Q: What does r2SCAN+rVV10 give for Pb2LaUS6 (R3)?
A: The density-of-states mass of conduction electrons is 8.5 mₑ, the conduction-band effective DOS at 300 K is 6.2e+20 per cm³, the E(next same-spin CB) − E(lowest CB) is 0.02 eV, the hole density-of-states effective mass is 14 mₑ, the effective density of states in the valence band at 300 K is 1.3e+21 per cm³ and the energy separation to the next valence band of the same spin is 0.18 eV.

Task: estimate the r2SCAN result for MgSn(BO3)2 (R-3).
Answer: density-of-states mass of conduction electrons 0.75 mₑ, conduction-band effective DOS at 300 K 1.6e+19 per cm³, energy distance from the lowest conduction band to the next 2.70 eV, hole mass 3.4 mₑ, hole density-of-states effective mass 13 mₑ and effective density of states in the valence band at 300 K 1.1e+21 per cm³

Task: estimate the r2SCAN result for Rb3CuF5 (P4/mbm).
Answer: density-of-states mass of conduction electrons 26 mₑ, conduction-band effective DOS at 300 K 3.4e+21 per cm³, E(next same-spin CB) − E(lowest CB) 0.00 eV, energy separation to the opposite-spin conduction band minimum 2.24 eV, hole density-of-states effective mass 25 mₑ and effective density of states in the valence band at 300 K 3.1e+21 per cm³

Q: What does r2SCAN+U give for Rb4Fe3F12 (C2/m)?
A: The density-of-states mass of conduction electrons is 26 mₑ, the conduction-band effective DOS at 300 K is 3.3e+21 per cm³, the E(next same-spin CB) − E(lowest CB) is 0.00 eV, the energy separation to the opposite-spin conduction band minimum is 1.79 eV, the hole density-of-states effective mass is 18 mₑ and the effective density of states in the valence band at 300 K is 1.8e+21 per cm³.

Task: estimate the r2SCAN+rVV10 result for C9H6FNO3S (P-1).
Answer: density-of-states mass of conduction electrons 4.2 mₑ, conduction-band effective DOS at 300 K 2.2e+20 per cm³, energy distance from the lowest conduction band to the next 0.16 eV, hole mass 5.8 mₑ, hole density-of-states effective mass 5.1 mₑ and effective density of states in the valence band at 300 K 2.9e+20 per cm³

Q: What does r2SCAN give for Rb2Pb(SeO4)2 (R-3m)?
A: The density-of-states mass of conduction electrons is 0.80 mₑ, the conduction-band effective DOS at 300 K is 1.8e+19 per cm³, the energy distance from the lowest conduction band to the next is 0.69 eV, the hole mass is 3.1 mₑ, the hole density-of-states effective mass is 8.5 mₑ and the effective density of states in the valence band at 300 K is 6.2e+20 per cm³.

Q: What does r2SCAN give for Li2BeTiO4 (I-4)?
A: The density-of-states mass of conduction electrons is 19 mₑ, the conduction-band effective DOS at 300 K is 2.1e+21 per cm³, the energy distance from the lowest conduction band to the next is 0.07 eV, the hole mass is 4.7 mₑ, the hole density-of-states effective mass is 10 mₑ and the effective density of states in the valence band at 300 K is 7.9e+20 per cm³.

Task: estimate the r2SCAN+rVV10 result for RbTlCl3 (R-3).
Answer: density-of-states mass of conduction electrons 1.3 mₑ, conduction-band effective DOS at 300 K 3.6e+19 per cm³, energy distance from the lowest conduction band to the next 3.13 eV, hole mass 1.1 mₑ, hole density-of-states effective mass 3.7 mₑ and effective density of states in the valence band at 300 K 1.8e+20 per cm³

Q: What does r2SCAN give for Sc2Ni2BiSb (Pm)?
A: The density-of-states mass of conduction electrons is 2.7 mₑ, the conduction-band effective DOS at 300 K is 1.1e+20 per cm³, the energy distance from the lowest conduction band to the next is 0.00 eV, the hole mass is 0.41 mₑ, the hole density-of-states effective mass is 1.2 mₑ and the effective density of states in the valence band at 300 K is 3.1e+19 per cm³.

Q: What does r2SCAN give for SrGa2(SeO3)4 (P-1)?
A: The density-of-states mass of conduction electrons is 7.5 mₑ, the conduction-band effective DOS at 300 K is 5.1e+20 per cm³, the energy distance from the lowest conduction band to the next is 0.01 eV, the hole mass is 11 mₑ, the hole density-of-states effective mass is 8.8 mₑ and the effective density of states in the valence band at 300 K is 6.6e+20 per cm³.

Task: estimate the r2SCAN+rVV10 result for Pb2GeBr6 (P-31m).
Answer: density-of-states mass of conduction electrons 0.48 mₑ, conduction-band effective DOS at 300 K 8.3e+18 per cm³, energy distance from the lowest conduction band to the next 1.23 eV, hole mass 1.2 mₑ, hole density-of-states effective mass 1.1 mₑ and effective density of states in the valence band at 300 K 3e+19 per cm³

Q: What does r2SCAN+U+rVV10 give for RbTl2CrBr6 (R-3)?
A: The density-of-states mass of conduction electrons is 2.8 mₑ, the conduction-band effective DOS at 300 K is 1.2e+20 per cm³, the E(next same-spin CB) − E(lowest CB) is 0.09 eV, the energy separation to the opposite-spin conduction band minimum is 1.46 eV, the hole mass is 1.5 mₑ and the hole density-of-states effective mass is 0.93 mₑ.

Q: What does r2SCAN give for Cs2Mo4O13 (P-1)?
A: The density-of-states mass of conduction electrons is 12 mₑ, the conduction-band effective DOS at 300 K is 1e+21 per cm³, the energy distance from the lowest conduction band to the next is 0.05 eV, the hole mass is 47 mₑ, the hole density-of-states effective mass is 18 mₑ and the effective density of states in the valence band at 300 K is 1.9e+21 per cm³.

Task: estimate the r2SCAN result for RaNpO3 (Imma).
Answer: density-of-states mass of conduction electrons 4.0 mₑ, conduction-band effective DOS at 300 K 2e+20 per cm³, E(next same-spin CB) − E(lowest CB) 0.00 eV, hole mass 11 mₑ, hole density-of-states effective mass 16 mₑ and effective density of states in the valence band at 300 K 1.5e+21 per cm³

Q: What does r2SCAN+U give for W2(PO4)3 (P21/c)?
A: The density-of-states mass of conduction electrons is 13 mₑ, the conduction-band effective DOS at 300 K is 1.1e+21 per cm³, the E(next same-spin CB) − E(lowest CB) is 0.00 eV, the hole mass is 13 mₑ, the hole density-of-states effective mass is 9.0 mₑ and the effective density of states in the valence band at 300 K is 6.8e+20 per cm³.

Task: estimate the r2SCAN result for PbCu2TeO6 (P1).
Answer: density-of-states mass of conduction electrons 3.7 mₑ, conduction-band effective DOS at 300 K 1.8e+20 per cm³, E(next same-spin CB) − E(lowest CB) 0.48 eV, hole mass 3.5 mₑ, hole density-of-states effective mass 4.6 mₑ and effective density of states in the valence band at 300 K 2.4e+20 per cm³

Task: estimate the r2SCAN+rVV10 result for Rb3PmEr2S6 (C2/m).
Answer: density-of-states mass of conduction electrons 1.3 mₑ, conduction-band effective DOS at 300 K 3.8e+19 per cm³, energy distance from the lowest conduction band to the next 0.47 eV, hole mass 0.91 mₑ, hole density-of-states effective mass 1.7 mₑ and effective density of states in the valence band at 300 K 5.8e+19 per cm³

Task: estimate the r2SCAN+rVV10 result for CuSn2TeS3 (R-3m).
Answer: density-of-states mass of conduction electrons 2.2 mₑ, conduction-band effective DOS at 300 K 8.3e+19 per cm³, energy distance from the lowest conduction band to the next 0.00 eV, hole mass 1.0 mₑ, hole density-of-states effective mass 5.1 mₑ and effective density of states in the valence band at 300 K 2.9e+20 per cm³

Q: What does r2SCAN+rVV10 give for C10H12CuN6S2 (P21/c)?
A: The density-of-states mass of conduction electrons is 11 mₑ, the conduction-band effective DOS at 300 K is 9.7e+20 per cm³, the E(next same-spin CB) − E(lowest CB) is 0.00 eV, the energy separation to the opposite-spin conduction band minimum is 2.71 eV, the hole mass is 2.2 mₑ and the hole density-of-states effective mass is 4.2 mₑ.

Q: What does r2SCAN+rVV10 give for Ba2BeZrS5 (Cmc21)?
A: The density-of-states mass of conduction electrons is 0.81 mₑ, the conduction-band effective DOS at 300 K is 1.8e+19 per cm³, the energy distance from the lowest conduction band to the next is 0.20 eV, the hole mass is 2.0 mₑ, the hole density-of-states effective mass is 3.0 mₑ and the effective density of states in the valence band at 300 K is 1.3e+20 per cm³.

Q: What does r2SCAN give for NaNpTiO5 (C2/c)?
A: The density-of-states mass of conduction electrons is 3.7 mₑ, the conduction-band effective DOS at 300 K is 1.8e+20 per cm³, the E(next same-spin CB) − E(lowest CB) is 0.11 eV, the energy separation to the opposite-spin conduction band minimum is 0.66 eV, the hole mass is 10 mₑ and the hole density-of-states effective mass is 6.9 mₑ.

Task: estimate the r2SCAN result for Y2GaSbO7 (Imma).
Answer: density-of-states mass of conduction electrons 0.39 mₑ, conduction-band effective DOS at 300 K 6.2e+18 per cm³, energy distance from the lowest conduction band to the next 1.32 eV, hole mass 1.6 mₑ, hole density-of-states effective mass 2.1 mₑ and effective density of states in the valence band at 300 K 7.6e+19 per cm³

Q: What does r2SCAN+U give for Mg30CoNbO32 (P4/mmm)?
A: The density-of-states mass of conduction electrons is 8.3 mₑ, the conduction-band effective DOS at 300 K is 5.9e+20 per cm³, the E(next same-spin CB) − E(lowest CB) is 1.08 eV, the energy separation to the opposite-spin conduction band minimum is 0.84 eV, the hole density-of-states effective mass is 18 mₑ and the effective density of states in the valence band at 300 K is 1.9e+21 per cm³.

Q: What does r2SCAN give for MgAs2O6 (P-31m)?
A: The density-of-states mass of conduction electrons is 0.40 mₑ, the conduction-band effective DOS at 300 K is 6.3e+18 per cm³, the energy distance from the lowest conduction band to the next is 1.92 eV, the hole mass is 3.8 mₑ, the hole density-of-states effective mass is 16 mₑ and the effective density of states in the valence band at 300 K is 1.5e+21 per cm³.

Task: estimate the r2SCAN result for Na3Ca2AuO6 (C2/m).
Answer: density-of-states mass of conduction electrons 3.5 mₑ, conduction-band effective DOS at 300 K 1.7e+20 per cm³, energy distance from the lowest conduction band to the next 0.19 eV, hole mass 3.4 mₑ, hole density-of-states effective mass 5.9 mₑ and effective density of states in the valence band at 300 K 3.6e+20 per cm³

Q: What does r2SCAN+U give for Ba3NiRuSbO9 (P-3m1)?
A: The density-of-states mass of conduction electrons is 8.2 mₑ, the conduction-band effective DOS at 300 K is 5.9e+20 per cm³, the E(next same-spin CB) − E(lowest CB) is 0.07 eV, the hole mass is 5.6 mₑ, the hole density-of-states effective mass is 5.6 mₑ and the effective density of states in the valence band at 300 K is 3.3e+20 per cm³.

Task: estimate the r2SCAN+rVV10 result for Cs2LiLuBi2 (Ibam).
Answer: density-of-states mass of conduction electrons 0.75 mₑ, conduction-band effective DOS at 300 K 1.6e+19 per cm³, energy distance from the lowest conduction band to the next 0.02 eV, hole mass 0.88 mₑ, hole density-of-states effective mass 1.6 mₑ and effective density of states in the valence band at 300 K 5.2e+19 per cm³

Task: estimate the r2SCAN result for RaGdCuO2(BO3) (P4bm).
Answer: density-of-states mass of conduction electrons 1.8 mₑ, conduction-band effective DOS at 300 K 6.2e+19 per cm³, E(next same-spin CB) − E(lowest CB) 3.02 eV, hole mass 0.56 mₑ, hole density-of-states effective mass 2.1 mₑ and effective density of states in the valence band at 300 K 7.9e+19 per cm³

Q: What does r2SCAN+rVV10 give for GaPSe2S2 (P1)?
A: The density-of-states mass of conduction electrons is 0.85 mₑ, the conduction-band effective DOS at 300 K is 2e+19 per cm³, the energy distance from the lowest conduction band to the next is 0.81 eV, the hole mass is 0.84 mₑ, the hole density-of-states effective mass is 1.0 mₑ and the effective density of states in the valence band at 300 K is 2.5e+19 per cm³.

Q: What does r2SCAN give for TlCuMnSe2 (I-4m2)?
A: The density-of-states mass of conduction electrons is 0.43 mₑ, the conduction-band effective DOS at 300 K is 7.1e+18 per cm³, the E(next same-spin CB) − E(lowest CB) is 0.11 eV, the hole mass is 1.0 mₑ, the hole density-of-states effective mass is 2.4 mₑ and the effective density of states in the valence band at 300 K is 9.5e+19 per cm³.

Task: estimate the r2SCAN result for K5NaH6 (C2/m).
Answer: density-of-states mass of conduction electrons 0.65 mₑ, conduction-band effective DOS at 300 K 1.3e+19 per cm³, energy distance from the lowest conduction band to the next 0.76 eV, hole mass 3.9 mₑ, hole density-of-states effective mass 7.4 mₑ and effective density of states in the valence band at 300 K 5.1e+20 per cm³

Task: estimate the r2SCAN+U+rVV10 result for Tl2FeCl3F (Immm).
Answer: density-of-states mass of conduction electrons 1.0 mₑ, conduction-band effective DOS at 300 K 2.7e+19 per cm³, E(next same-spin CB) − E(lowest CB) 0.68 eV, hole mass 1.6 mₑ, hole density-of-states effective mass 2.8 mₑ and effective density of states in the valence band at 300 K 1.2e+20 per cm³